TaVN (P4/nmm), (100) surface, 4.6 Å film
functional: DFT (PBE)
vacuum work function: 3.9 eV

LaMnAs (P4/nmm), (100) surface, 10.0 Å film
functional: DFT (PBEsol)
vacuum work function: 2.7 eV

B2 NiMn (Pm-3m), (110) face, film thickness 4.1 Å
functional: vdW-DF-cx
vacuum work function: 4.3 eV

HfSi2, (001) film, about 9 Å thick, with Ta for the outermost Hf
functional: DFT (PBEsol)
vacuum work function: 4.5 eV

tetragonal Ge2 Pd2 Sr1 (I4/mmm), (100) face, film thickness 6.5 Å
functional: r2SCAN meta-GGA
vacuum work function: 3.6 eV

orthorhombic C3 Nb2 Ta1 (Immm), (001) face, film thickness 19.0 Å
functional: WC
vacuum work function: 3.9 eV

BiSbTe3 (R3m), sheet, 3 layers
functional: LDA+SOC
vacuum work function: 5.0 eV

Al1 Li2 O4 V1, (100)-oriented slab, roughly 10 angstroms thick, using the ordered phase's crystallographic axes, outermost vanadium atoms replaced by chromium
functional: r2SCAN meta-GGA
vacuum work function: 3.6 eV

rhombohedral F6 Pd1 Pt1 (R-3), (11-20) face, film thickness 13.2 Å
functional: DFT (PBE)
vacuum work function: 7.9 eV

orthorhombic Co1 Cr1 Cu1 (Imm2), (010) face, film thickness 8.7 Å
functional: DFT-LDA
remark: doubtful
vacuum work function: 5.0 eV

orthorhombic Nb1 W3 (Cmmm), (010) face, film thickness 4.5 Å
functional: DFT (PBEsol)
vacuum work function: 4.6 eV

C40 TaSi₂ (P6₂22), (0001) face, film thickness 11.0 Å
functional: r2SCAN+SOC
vacuum work function: 4.2 eV
experimental value: TaSi2 (P6222): work function = 4.71 eV (298 K)

NiCu2 (Fm-3m), (110) surface, 11.3 Å film
functional: DFT (PBEsol)
vacuum work function: 4.9 eV

hexagonal Mo1 Sn2 (P6₂22), (0001) face, film thickness 7.4 Å
functional: DFT-LDA
vacuum work function: 4.4 eV

FeB-type TiSi (Pnma), (001) surface, 7.5 Å film
functional: DFT (PBE)
vacuum work function: 4.1 eV

orthorhombic Au1 Ga1 (Pnma), (001) face, film thickness 12.9 Å
functional: optB88-vdW
vacuum work function: 4.4 eV

As1 I1 Rh1, two-dimensional structure
functional: DFT (PBE)
remark: doubtful
vacuum work function: 4.6 eV

monoclinic Bi2 Ni3 Sn2 (C2/m), (001) face, film thickness 15.6 Å
functional: DFT-LDA
vacuum work function: 4.4 eV

BiSc3Se2Te3S, neutral Te vacancy (next to 3 Sc) in a sheet, 20-atom cell
functional: DFT-LDA
remark: doubtful
vacuum work function: 4.8 eV

orthorhombic NiGe (Pnma), (100) surface, 8.0 Å film
functional: DFT (PBE)
vacuum work function: 4.4 eV

orthorhombic Ge1 Si1 Ti1 (Fdd2), (100) face, film thickness 6.2 Å
functional: DFT (PBE)
vacuum work function: 4.0 eV

rhombohedral C1 O1 V2 (R-3m), (11-20) face, film thickness 5.9 Å
functional: DFT (PBEsol)
vacuum work function: 3.9 eV

hexagonal Li1 Na2 Sn1 (P6₃/mmc), (10-10) face, film thickness 8.7 Å
functional: DFT (PBE)
vacuum work function: 3.2 eV

Si4C (R3m), (11-20) surface, 7.0 Å film
functional: DFT-LDA
vacuum work function: 5.1 eV

MnP-type PtSi, (100) face, film thickness 5.6 Å
functional: DFT (PBEsol)
vacuum work function: 5.2 eV
experimental value: PtSi (Pnma): work function = 5.4 eV (approximate mid-value of reported values)

hexagonal C1 Ti1 (P6₃/mmc), (10-10) face, film thickness 9.3 Å
functional: DFT (PBEsol)
vacuum work function: 3.7 eV
experimental value: C1 Ti1 (Fm-3m): work function = 3.35 eV (apparent (Richardson) work function, thermionic emission)

monoclinic ordered Co₂Si₀.₅Ge₀.₅ (P2₁/m), (010) face, film thickness 3.7 Å
functional: DFT (PBEsol)
vacuum work function: 4.8 eV

monoclinic Mo2 Nb2 W3 (C2/m), (100) face, film thickness 9.9 Å
functional: DFT (PBE)
vacuum work function: 3.4 eV

Co1 Fe1 Te2, two-dimensional structure, with +0.75% equibiaxial strain applied in the sheet plane
functional: RPBE
remark: doubtful
vacuum work function: 3.6 eV

CoFe, (110) film, about 10 Å thick, with Ga for the outermost Fe
functional: r2SCAN meta-GGA
vacuum work function: 4.6 eV

Cd1 Sb2 Sn1, (11-20)-oriented slab, ~7 Å thick, indexed on the ordered crystal's axes
functional: PBE+D3(BJ)
vacuum work function: 4.7 eV

TiMo (Cmmm), (010) surface, 6.9 Å film
functional: DFT-LDA
vacuum work function: 5.1 eV